* Ca<sub>2</sub>Si<sub>3</sub>O<sub>8</sub> (No. 12): SevenNet-l3i5 (machine-learned potential) cell volume per atom 10.7 Å3/atom
* Re<sub>2</sub>Ti<sub>2</sub>S<sub>3</sub>Te<sub>5</sub> (No. 156): r²SCAN density of states N(E) averaged over approximately E<sub>F</sub> ± 0.4 eV 0.612 states/eV per atom
* MoCr<sub>3</sub>Al<sub>2</sub>C<sub>2</sub> (No. 156): HSE enthalpy of formation 0.21 eV per atom
* MgCoGaO<sub>4</sub> (No. 74): r²SCAN (remark: doubtful: two programs disagree under PBEsol) calculated energy band gap 1.17 eV